DFT results

Compound	Symmetry	Case	Method	Remark	Result
MgCdHg2Se4	#6	-	DFT (PBEsol)	without LO-TO splitting	ω_max(Γ) 273 1/cm
LaInN	P4/nmm	-	r2SCAN+rVV10	doubtful	D(E) averaged from about 0.2 eV below to about 0.2 eV above EF 0.750 states/eV per atom
CuAgAl2Te4	#82	-	mBEEF	-	heat of formation -0.46 eV atom⁻¹
strontium orthogermanate	#139	-1% equibiaxial strain in (001)	RS-DDH	-	calculated smallest valence-to-conduction band gap at the same k-point 5.966 eV
Ge2MgSe2Te	Immm	-	r2SCAN+rVV10	doubtful: the gap is so narrow that the bands may be inverted	electron effective mass 0.24 m0
GaIn3As3Sb	Cm	-	PET-OMat-S (machine-learned potential)	-	bulk modulus K 47 GPa
MgCd2ZnSe4	Pm	at 2 GPa	DFT (r2SCAN)	-	mean atomic volume 25.7 A^3/atom
SnHfO3	#160	-4.5% equibiaxial strain in (0001)	DFT (PBEsol)	without LO-TO splitting	ω_max(Γ) 681 1/cm
In4GeBi2S	#121	-	DFT-LDA	-	calculated electronic band gap 0.00 eV
Cu8SnSi	P4/m	-	optB86b-vdW	doubtful	D(E) averaged from about 0.4 eV below to about 0.4 eV above EF 0.262 states/eV per atom
RbSrCO3F	P-6m2	-	MS2	-	electron effective mass 0.57 m0
CdZn3O4	P-4m2	-	DFT (PBEsol)	-	G_VRH 30.79 GPa; polycrystalline Young's modulus (Hill) 85.79 GPa; C11 192.4 GPa; C12 82.10 GPa; C13 124.2 GPa
Mg7Ga	#225	-	DFT (r2SCAN)	-	D(E) averaged from about 0.2 eV below to about 0.2 eV above EF 0.403 states/eV per atom
Cu2B2Te3S	#5	-	hybrid DFT (HSE06)	-	calculated electronic band gap 1.63 eV
Sn4PbGeS2Te4	#8	-	PET-OMat-S (machine-learned potential)	without LO-TO splitting	ω_max(Γ) 226 1/cm
Ti4In3	#191	-	SevenNet-0 (machine-learned potential)	-	G_VRH 57.60 GPa; polycrystalline Young's modulus (Hill) 150.9 GPa; C11 243.7 GPa; C12 133.3 GPa; C13 72.89 GPa; C33 178.7 GPa